tetragonal La2MoC2 [P42/mnm]
functional: DFT (r2SCAN)
mean Bader atomic volume of lanthanum: 22.6 Å³
mean Bader atomic volume of molybdenum: 17.3 Å³
mean Bader atomic volume of carbon: 14.4 Å³

monoclinic Bi3SnS6 [P21/m]
functional: r2SCAN+rVV10
dNN(Sn–S): 2.57 Å
dNN(Bi–S): 2.62 Å

orthorhombic Cu2HgSnTe2Se2 [Fmm2]
functional: r2SCAN+rVV10
reflectance at 450 nm: 31 %
reflectance at 550 nm: 32 %
reflectance at 633 nm: 31 %
reflectance at 650 nm: 31 %

Zn5In [P4/mmm]
functional: DFT (r2SCAN)
reflectance at 450 nm: 87 %
reflectance at 550 nm: 82 %
reflectance at 633 nm: 82 %
reflectance at 650 nm: 83 %

CuC5NH5Cl3 [P-1]
functional: r2SCAN+rVV10
electron DOS effective mass: 17 m_e
300 K effective density of conduction-band states NC: 1.7e+21 cm^-3
energy separation to the next conduction band of the same spin: 0.14 eV
hole effective mass: 27 m_e
effective hole mass for density of states calculations: 15 m_e
hole effective density of states (Nv) at room temperature: 1.4e+21 cm^-3

cubic Rb2HgMnCl6 [Fm-3m]
functional: hybrid DFT (HSE06)
calculated lowest direct bandgap: 1.74 eV
calculated electronic band gap Eg with SOC included: 1.72 eV

orthorhombic Ba3Ag3Zn8 [Immm]
functional: DFT (r2SCAN)
calculated bandgap: 0.00 eV

tetragonal HfRh4Zn2Al [P4/mmm]
functional: DFT (r2SCAN)
ε2^inter(3 eV): 15
ε2^inter(5 eV): 8.2

orthorhombic Y3RhPt2Zn2Sn [Amm2]
functional: DFT (r2SCAN)
small-sphere absorption in water over the 400–700 nm range: 17 μm²/μm³
small-sphere absorption in water over the 700–1350 nm range: 7.2 μm²/μm³

monoclinic SrMgGa [C2/m]
functional: DFT (r2SCAN)
small-sphere absorption in water over the 400–700 nm range: 19 μm²/μm³
small-sphere absorption in water over the 700–1350 nm range: 5.5 μm²/μm³

monoclinic Y2Nb4Zn3C3 [C2/c]
functional: DFT (r2SCAN)
dNN(Nb–C): 2.15 Å
dNN(Y–C): 2.50 Å
shortest Zn–Zn distance: 2.80 Å

Ba3SmRu2O9 [P63/mmc]
functional: DFT (r2SCAN)
average Bader charge of Ba: 1.61 e
average Bader charge of Sm: 2.15 e
average Bader charge of Ru: 1.94 e
average Bader charge of O: -1.21 e